Computed values

## monoclinic ordered Ge0.5Si0.5O2 [C2], ε_biax = +3% in the (010) plane
PBE results
calculated minimum direct band gap: 3.536 eV

## α-cesium chloride, ε_biax = +1.5% in the (111) plane
PET-MAD-S 1.6 (machine-learned potential) results
energy relative to the unstrained structure: 2.209 meV atom⁻¹
mean in-plane stress σ_∥ (positive = tensile): 0.510 GPa

## tetragonal Cr2Nb2CN [P4mm]
r2SCAN results
mean density of states in a window of roughly ±0.2 eV centred on E_F: 0.405 states/eV per atom

## orthorhombic In3Au2Pd [Cmmm], ε_biax = -3% in the (100) plane
r2SCAN results
lattice constant a: 9.808 Å
unit-cell edge length b: 14.05 Å
length of lattice vector c: 3.676 Å
mass density: 11.08 g/cm^3
mean NN distance: 2.735 Å
shortest bond length from In to its first coordination sphere: 2.699 Å

## hexagonal CsMgCl3 [P63/mmc], -2.4% biaxial strain in the (0001) plane
PBE results
mean atomic volume: 28.7 Å³/atom

## tin selenide, ultrathin sheet
LDA results
ΔE_f: -0.31 eV/atom

## zinc-blende copper(I) iodide
revTPSS results
m_h* (harmonic average over directions): 0.435 mₑ
expt.: hole mass 1.4 m_e (γ)

## cubic Cu3Pt [Pm-3m], at 7.5 GPa
PBE results
remark: doubtful
mean density of states in a window of roughly ±0.2 eV centred on E_F: 0.450 states/eV per atom
⟨v_F⟩: 5.277 10⁵ m/s

## LiMgGa2 [P2/m]
MACE-MPA-0 (machine-learned potential) results
remark: without LO-TO splitting
ω_max(Γ): 322 1/cm

## tetragonal AlLaLu2O6 [I4/m]
r2SCAN+rVV10 results
m_e*: 0.37 mₑ

## HfO2 [P42/nmc], +3% biaxial strain in the (001) plane
PBEsol results
energy relative to the unstrained structure: 34.61 meV atom⁻¹
mean in-plane stress σ_∥ (positive = tensile): 16.73 GPa

## rhombohedral Cd2AsBr [R3m]
PBE+D3(BJ) results
mean atomic volume: 30.8 Å³/atom